{"formula": "CMo2", "sg": "No. 60", "case": "Ca at the Mo position (CaMo)", "xc": "PBEsol on r²SCAN geometries", "remark": "not checked against measurements", "solution energy (against bulk Ca and bulk Mo) [eV]": 1.84}
{"formula": "La2Si2O7 glass", "case": "one H2 molecule, at the minimum-energy site of one simulation cell, centre 2.7 Å from the closest atom of the guest-free glass, closest contact H···O = 2.48 Å", "xc": "PBE0-D3(BJ) on r²SCAN+rVV10 geometries", "remark": "not checked against measurements; a learned potential made the glass", "solution energy (from the free gas, negative if bound) [eV]": -0.16}
{"formula": "Ta2N", "sg": "P-31m", "case": "Rh on N's site, the lowest of the inequivalent sites, rich limits set by the pure elements or spontaneous vacancies, ignoring other compounds", "xc": "optB86b-vdW on r²SCAN geometries", "remark": "not checked against measurements", "solution energy (Ta-rich, Rh from bulk Rh) [eV]": 3.84, "solution energy (N-rich, Rh from bulk Rh) [eV]": 6.94}
{"formula": "Si2Ti", "sg": "No. 63", "case": "vanadium at the Si position, most favorable crystallographically distinct site, rich conditions limited only by the pure elements or spontaneous vacancies, no other intermetallics or compounds included", "xc": "r2SCAN meta-GGA", "remark": "not checked against measurements", "solution energy (Ti-rich, V from bulk V) [eV]": -0.24, "solution energy (Si-rich, V from bulk V) [eV]": 0.47}
{"formula": "AlN2Ti", "sg": "No. 141", "case": "bound Cl–vacancy pair, with the vacancy on the Al site,, neighbours of Cl: 6 N, 3 Ti, 1 Al, one host Ti hopped from its site into a site of Al, vacancy creation counted, Cl from Cl2 gas, removed Al to the pure element", "xc": "RPBE on rescaled r²SCAN geometries", "remark": "not checked against measurements", "solution energy (without zero-point energy) [eV]": 6.68, "solution energy (with zero-point energy from r2SCAN) [eV]": 6.73}
{"formula": "B2Ta", "sg": "No. 191", "case": "Rh at the Ta position (RhTa)", "xc": "PBEsol on r²SCAN geometries", "remark": "not checked against measurements", "solution energy (against bulk Rh and bulk Ta) [eV]": 1.97}
{"formula": "Nb4N3", "sg": "I4/mmm", "case": "Cl trapped at a vacancy of N, the lowest of the inequivalent N sites, Cl next to 6 Nb and 8 N, including the vacancy's formation, Cl taken from HCl with release of H2, removed N referred to the pure element", "xc": "PBEsol on rescaled r²SCAN geometries", "remark": "not checked against measurements", "solution energy (without zero-point energy) [eV]": 5.12, "solution energy (with zero-point energy from r2SCAN) [eV]": 5.13}
{"formula": "TiTaN2", "sg": "I41/amd", "case": "Ge on Ta's site, an ordered alloy", "xc": "PBEsol on r²SCAN geometries", "remark": "not checked against measurements", "solution energy (against bulk Ge and bulk Ta) [eV]": 3.91}
{"formula": "extra Y atom in hydrogenated amorphous silicon carbide (SiC:H) with 42% H", "case": "total charge +1, E_F halfway between the band edges, sample mean over cells with the metal at each cell's lowest-energy site", "xc": "HSE06 on r²SCAN geometries", "remark": "not checked against measurements; the glass is a bond-switching model", "solution energy (against a free Y atom) [eV]": -3.43}
{"formula": "excess Ta atom in non-crystalline Ru46W28N26", "case": "initial guess: largest voids, structure relaxed, mean across sites", "xc": "r2SCAN meta-GGA", "remark": "not checked against measurements; a learned potential made the glass; the glass settled further at some sites", "solution energy (against bulk Ta) [eV]": -0.95}
{"formula": "Al3Ru2", "sg": "No. 139", "case": "Be at the Ru position (BeRu)", "xc": "r2SCAN meta-GGA", "remark": "not checked against measurements", "solution energy (against bulk Be and bulk Ru) [eV]": 1.97}
{"formula": "interstitial Zr in a-SiCN:H with 39 at.% H", "case": "total charge +3, E_F halfway between the band edges, sample mean over cells with the metal at each cell's lowest-energy site", "xc": "r²SCAN+rVV10 on r²SCAN geometries", "remark": "not checked against measurements; the glass is a bond-switching model; the glass settled further in some cells", "solution energy (against bulk Zr) [eV]": 4.41, "solution energy (against a free Zr atom) [eV]": -1.54}
{"formula": "O2Ru", "sg": "No. 136", "case": "bound F–vacancy pair, with the vacancy on the O site,, 3 Ru and 1 O around the F atom, energy to form the vacancy counted, F2 gas as the F source, removed O placed in a pure O reservoir", "xc": "r2SCAN meta-GGA", "remark": "not checked against measurements; run without spin, though r2SCAN would give the crystal moments", "solution energy (without zero-point energy) [eV]": -0.76, "solution energy (with zero-point energy) [eV]": -0.72}
{"formula": "AlSc", "sg": "No. 221", "case": "Ti at the Sc position (TiSc)", "xc": "PBEsol on r²SCAN geometries", "remark": "not checked against measurements", "solution energy (against bulk Ti and bulk Sc) [eV]": 0.58}
{"formula": "GeS2 glass", "case": "one Xe atom, at the minimum-energy site of one simulation cell, centre 3.71 Å from the closest atom of the guest-free glass, closest contact Xe···S = 3.74 Å", "xc": "rev-vdW-DF2 on r²SCAN+rVV10 geometries", "remark": "not checked against measurements; a learned potential made the glass", "solution energy (from the free gas, negative if bound) [eV]": -0.44}
{"formula": "excess Ge atom in non-crystalline Ir45Ta55", "case": "initial guess: largest voids, structure relaxed, mean across sites", "xc": "PBEsol on r²SCAN geometries", "remark": "not checked against measurements; a learned potential made the glass", "solution energy (against bulk Ge) [eV]": -0.39}